Simulation summary

At the ωB97M-V//ωB97X-D3(BJ) level, the gas-phase dissociative electron attachment e⁻ + ZrF4(PH3) → ZrF3(PH3)⁻ + F (remark: not checked against measurements; a ground state's spin is unsure) shows a thermochemical threshold Eth(0 K) of 6.13 eV. At the PBE0-D3(BJ)//ωB97X-D3(BJ) level, the gas-phase dissociative ionization e⁻ + Rh(thd)(CO)2 → Rh(thd)(CO) + CO⁺ + 2 e⁻ (thd: 2,2,6,6-tetramethyl-3,5-heptanedionato) (remark: not checked against measurements) shows a thermochemical threshold Eth(0 K) of 16.29 eV. According to B2GP-PLYP-D3(BJ)//ωB97X-D3(BJ), the gas-phase ion-pair formation e⁻ + GeF4(NHMe2) → GeF4⁻ + HNMe2⁺ + e⁻ (remark: not checked against measurements) has a thermochemical threshold Eth(0 K) of 7.79 eV. According to CCSD(T)//ωB97X-D3(BJ), electron-impact dissociative attachment of CFClBr2 gas forming CFBr2 and Cl⁻ (remark: not checked against measurements) has a thermochemical threshold Eth(0 K) of -0.36 eV. According to ωB97M-V//ωB97X-D3(BJ), the gas-phase dissociative electron attachment e⁻ + GaMe3(PH3) → GaMe2(PH3) + CH3⁻ (remark: not checked against measurements) has a thermochemical threshold Eth(0 K) of 3.22 eV. According to B2GP-PLYP-D3(BJ)//ωB97X-D3(BJ), the gas-phase dissociative ionization e⁻ + GeCl3(OSiMe3) → GeCl2(OSiMe3) + Cl⁺ + 2 e⁻ (remark: not checked against measurements) has a thermochemical threshold Eth(0 K) of 16.77 eV. According to ωB97M-V//ωB97X-D3(BJ), the gas-phase dissociative electron attachment e⁻ + LuCl3 → LuCl2⁻ + Cl (remark: not checked against measurements) has a thermochemical threshold Eth(0 K) of 3.39 eV. According to ωB97M-V//ωB97X-D3(BJ), the gas-phase ion-pair formation e⁻ + GaMe2(OCH2CF3) → GaMe(OCH2CF3)⁺ + CH3⁻ + e⁻ (remark: not checked against measurements) has a thermochemical threshold Eth(0 K) of 9.68 eV. At the r²SCAN-D4//ωB97X-D3(BJ) level, electron-impact dissociative attachment of WFCl gas forming WCl and F⁻ (remark: not checked against measurements; includes a large, rough spin-orbit shift; a ground state's spin is unsure) shows a thermochemical threshold Eth(0 K) of 2.37 eV. According to PBE0-D3(BJ)//ωB97X-D3(BJ), the gas-phase dissociative electron attachment e⁻ + SiFBr2I → SiFBrI + Br⁻ (remark: not checked against measurements) has a thermochemical threshold Eth(0 K) of 0.52 eV. According to PBE0-D3(BJ)//ωB97X-D3(BJ), the gas-phase dissociative ionization e⁻ + InMe2(OSiMe3) → InMe(OSiMe3)⁺ + CH3 + 2 e⁻ (remark: not checked against measurements) has a thermochemical threshold Eth(0 K) of 8.93 eV. At the ωB97M-V//ωB97X-D3(BJ) level, the gas-phase dissociative ionization e⁻ + TiCl4(PMe3) → TiCl4⁺ + PMe3 + 2 e⁻ (remark: not checked against measurements) shows a thermochemical threshold Eth(0 K) of 12.14 eV. At the B2GP-PLYP-D3(BJ)//ωB97X-D3(BJ) level, the gas-phase dissociative ionization e⁻ + TiCl3(NMe2) → TiCl3 + NMe2⁺ + 2 e⁻ (remark: not checked against measurements; a ground state's spin is unsure; the ion is taken intact, though it has a lower isomer) shows a thermochemical threshold Eth(0 K) of 12.20 eV. At the B2GP-PLYP-D3(BJ)//ωB97X-D3(BJ) level, the gas-phase dissociative ionization e⁻ + C6H5Br → Ph⁺ + Br + 2 e⁻ (parent molecule: bromobenzene) (remark: this method's mean absolute error is over its lab check's limit) shows a thermochemical threshold Eth(0 K) of 11.66 eV. At the ωB97M-V//ωB97X-D3(BJ) level, the gas-phase dissociative ionization e⁻ + SnClI → SnCl⁺ + I + 2 e⁻ (remark: not checked against measurements) shows a thermochemical threshold Eth(0 K) of 9.74 eV. According to r²SCAN-D4//ωB97X-D3(BJ), the gas-phase dissociative ionization e⁻ + SiCl2(SMe) → SiCl(SMe)⁺ + Cl + 2 e⁻ (remark: not checked against measurements) has a thermochemical threshold Eth(0 K) of 11.59 eV.